DFT results

| Compound | System | Method | Remark | Result |
|---|---|---|---|---|
| clean W(110) surface | reaction MoF6 → MoF5* + F* at a full inhibitor layer of trimethoxy(propyl)silane (bound by Si(nPr)(OMe)3 → SiC5H13O2* + CH2O* + ½ H2; 2.0 per nm²), simulation cell cross-section 1.48 nm² | rev-vdW-DF2//r²SCAN+rVV10 | not checked against measurements; the inhibitors move aside, over an unknown barrier | reaction energy with the products still adsorbed, referenced to the separated reactants -2.23 eV |
| S_Al in CoAl(110) (Al/Co-terminated, site depth 4.1 Å) | - | rev-vdW-DF2 | - | S height above the topmost atoms of the clean surface -4.13 Å; distance of S from the ideal lattice position 0.00 Å; nearest S–Co separation 2.27 Å; S Bader charge -0.70 e; largest host-lattice atomic displacement u_max 0.17 Å |
| atomic H adsorbed on Mo(110) precovered with 12.5 NH per nm² | 1.12 nm² cell | rev-vdW-DF2 | this method missed its lab check on clean surfaces | formation energy w.r.t. H2 gas -0.40 eV; change in adsorption energy relative to the clean surface (positive = weaker binding) 0.31 eV |
| wurtzite AlN with Gd on 4.17% of the cation sites | stress-free, one quasi-random Al46Gd2N48 cell | r²SCAN+rVV10 | - | Bader charge of Al (average) 2.50 e; Bader charge of Gd (average) 1.86 e; Bader charge of N (average) -2.47 e |
| Co(acac)2 adsorbed on Si-terminated CoSi2(111) | acac: acetylacetonate | RPBE//rev-vdW-DF2 | the same calculation in rev-vdW-DF2 missed its lab check | adsorption energy E_ads (negative = bound) 0.68 eV; ΔE_form (ref. Co(s), CH4(g), H2O(g), H2(g)) 13.73 eV |
| amorphous SiBCN with 8 at.% H (Si28B24N54C8H10 model) | reaction Si-N + H2O → Si-OH + H-N of one molecule with one Si-N bond, at one 1.74 Å bond picked as typical, with the attacked Si bonded to 4 N, and the leaving N to 1 B and 2 Si at angles of 116° and 121° to the bond, before the molecule comes | r²SCAN+rVV10 | the glass is a bond-switching model | net Bader charge of the silicon atom under attack 3.10 e; QTAIM charge of the leaving N atom -2.31 e |
| otherwise clean Si0.25Ge0.75(001)-2×1 | reaction H* + H* → H2(g) (recombinative desorption) at the two atoms of one dimer (Si-H and Si-H), 2.51 nm² cell | RPBE//r²SCAN+rVV10 | r2SCAN+rVV10 missed its lab check on barriers; one random arrangement of the alloy | Ea 2.27 eV; reverse reaction barrier relative to the adsorbed product state 0.70 eV |
| gaseous SbMe2(SMe) | name: (methanethiolato)dimethylantimony | ωB97M-V//ωB97X-D3(BJ) | not checked against measurements | vertical IP 8.41 eV; AIE 7.90 eV; AEA 0.04 eV; VDE (anion) 0.81 eV |